DFT results

At the r²SCAN level, the (10-10) surface plane of yttrium zinc germanide (Y2Zn6Ge3) (P-62m) (slab thickness = 19.4 Å) shows a mean NN distance of 2.584 Å, a film thickness (nucleus to nucleus) of 18.19 Å and a minimum atomic pair distance r_min of 2.460 Å.
At the r²SCAN level, the (110) surface plane of Sc-Ni-Zn compound Sc3NiZn2 (P4/mmm) (slab thickness = 6.8 Å) shows a mean NN distance of 2.730 Å, a film thickness (nucleus to nucleus) of 4.748 Å and a minimum atomic pair distance r_min of 2.517 Å.
At the r2SCAN+D3(BJ) level, a sheet of Ag2RhCl6 (R-3) (1 layer) shows a mean NN distance of 2.415 Å, a distance between the outermost atomic planes of 2.724 Å and a cell length a of 6.496 Å.
At the r²SCAN level, the (010) surface plane of Nb-W-Mo compound Nb3WMo6 (P2_1/m) (slab thickness = 9.0 Å) shows a mean NN distance of 2.677 Å, a film thickness (nucleus to nucleus) of 6.743 Å and a minimum atomic pair distance r_min of 2.621 Å.
At the r²SCAN level, the (11-20) surface plane of scandium indium nitride (ScIn2N3) (P3m1) (slab thickness = 5.2 Å) shows a mean NN distance of 2.063 Å, a film thickness (nucleus to nucleus) of 3.700 Å and a minimum atomic pair distance r_min of 1.990 Å.
According to GGA-PBEsol, the (11-20) surface plane of tantalum cobalt nickel silicide (TaCo2NiSi5) (P3m1) (slab thickness = 7.6 Å) has a mean NN distance of 2.285 Å, a film thickness (nucleus to nucleus) of 5.950 Å and a minimum atomic pair distance r_min of 2.234 Å.
According to r²SCAN, the (100) surface plane of zirconium titanium nitride (Zr3TiN4) (I4/mmm) (slab thickness = 6.7 Å) has a mean NN distance of 2.180 Å, a film thickness (nucleus to nucleus) of 4.660 Å and a minimum atomic pair distance r_min of 2.026 Å.
At the GGA-PBEsol level, the (100) surface plane of Mn-Fe-Ni compound Mn2Fe3Ni2 (C2/m) (slab thickness = 4.9 Å) (remark: not the ground state) shows a mean NN distance of 2.368 Å, a film thickness (nucleus to nucleus) of 4.134 Å and a minimum atomic pair distance r_min of 2.275 Å.
At the HSE06 level, the (001) surface plane of zinc antimonide (ZnSb2) (P2_1/c) (slab thickness = 4.3 Å) shows a mean NN distance of 2.611 Å, a film thickness (nucleus to nucleus) of 4.136 Å and a minimum atomic pair distance r_min of 2.582 Å.
According to HSE06, a (100)-oriented CrCuSr2O3S surface (P4/nmm) (slab thickness = 7.7 Å) has a mean NN distance of 2.129 Å, a film thickness (nucleus to nucleus) of 6.352 Å and a minimum atomic pair distance r_min of 1.814 Å.
According to HSE06, the (100) surface of K4AgCl5 (I4) (4.8 Å film) has a mean NN distance of 2.849 Å, a film thickness (nucleus to nucleus) of 4.596 Å and a minimum atomic pair distance r_min of 2.563 Å.
According to HSE06, a (101)-oriented In2MgPo4 surface (I-42m) (slab thickness = 5.7 Å) has a mean NN distance of 2.874 Å, a film thickness (nucleus to nucleus) of 4.212 Å and a minimum atomic pair distance r_min of 2.848 Å.
At the HSE06+D3 level, an isolated sheet of hafnium titanium selenide (Hf3TiSe8) (R-3m) (2L) shows a mean NN distance of 2.606 Å, a distance between the outermost atomic planes of 9.614 Å and an average interlayer distance d of 6.464 Å.
According to r²SCAN, the (100) surface plane of Ta-Ni compound Ta8Ni (I4/mmm) (slab thickness = 9.5 Å) has a mean NN distance of 2.703 Å, a film thickness (nucleus to nucleus) of 7.759 Å and a minimum atomic pair distance r_min of 2.595 Å.
At the r²SCAN level, the (001) surface plane of Ta-Pd-Au compound Ta2Pd4Au3 (C2/m) (slab thickness = 16.3 Å) shows a mean NN distance of 2.751 Å, a film thickness (nucleus to nucleus) of 15.33 Å and a minimum atomic pair distance r_min of 2.700 Å.
According to GGA-PBEsol, a thin film exposing the (100) face of Sc-Co-Zn compound Sc2Co2Zn (~10 Å thick, indexed on the ordered crystal's axes, outermost Co replaced by Fe) has a mean NN distance of 2.430 Å, a distance between the outermost atomic planes of 7.882 Å and a d_NN between a substituted site and the rest of the film of 2.427 Å.
According to r²SCAN, the (010) surface plane of Au-Zn-Al compound Au5Zn2Al2 (C2/m) (slab thickness = 4.4 Å) has a mean NN distance of 2.637 Å, a film thickness (nucleus to nucleus) of 2.357 Å and a minimum atomic pair distance r_min of 2.623 Å.
According to r2SCAN+D3(BJ), a sheet of SbSe2 (R-3m) (4 layers) has a mean NN distance of 2.771 Å, a distance between the outermost atomic planes of 22.02 Å and an average interlayer distance d of 6.235 Å.
According to GGA-PBEsol, the (001) surface plane of molybdenum iron boride (MoFe2B4) (Immm) (slab thickness = 6.3 Å) has a mean NN distance of 1.942 Å, a film thickness (nucleus to nucleus) of 4.561 Å and a minimum atomic pair distance r_min of 1.796 Å.
At the r²SCAN level, the (100) surface plane of Ru-Pt-Pd compound RuPt4Pd3 (I4/mmm) (slab thickness = 7.7 Å) shows a mean NN distance of 2.689 Å, a film thickness (nucleus to nucleus) of 6.067 Å and a minimum atomic pair distance r_min of 2.640 Å.
According to GGA-PBEsol, the (100) surface plane of barium indium gallium germanide (BaInGa2Ge) (C2) (slab thickness = 4.8 Å) has a mean NN distance of 2.791 Å, a film thickness (nucleus to nucleus) of 3.201 Å and a minimum atomic pair distance r_min of 2.552 Å.
At the r²SCAN level, the (110) surface of Fe2CoGe (F-43m) (8.0 Å film) shows a mean NN distance of 2.420 Å, a film thickness (nucleus to nucleus) of 6.338 Å and a minimum atomic pair distance r_min of 2.396 Å.
At the GGA-PBEsol level, the (010) surface plane of uranium chromium nitride (U2CrN3) (Immm) (slab thickness = 5.5 Å) (remark: doubtful) shows a mean NN distance of 2.116 Å, a film thickness (nucleus to nucleus) of 4.141 Å and a minimum atomic pair distance r_min of 1.925 Å.
According to r²SCAN, the (11-20) surface plane of Sc-Pd-Ga compound ScPdGa (P-6m2) (slab thickness = 6.5 Å) has a mean NN distance of 2.619 Å, a film thickness (nucleus to nucleus) of 4.783 Å and a minimum atomic pair distance r_min of 2.485 Å.